Simulation summary

- PuLa3K4S8 in R-3m: r2SCAN+rVV10 net magnetization 0.13 T
- Am2KF8 in C2/m: r²SCAN net magnetization 0.77 T, spin polarization P at the Fermi energy 100 %